Computed values

Mo3Se4Te2 [P3m1] was studied in HSE06+D3(BJ) (remark: doubtful: it includes the strain energy of another functional's geometry), where its E_form equals -0.55 eV atom⁻¹. palladium gold fluoride (PdAu2F5) [C2/m] was studied in r2SCAN (remark: doubtful: the average over energy may be far from the value at the Fermi level itself, and can even change the other way), where its density of states within about 0.2 eV of the Fermi energy equals 0.334 states/eV per atom.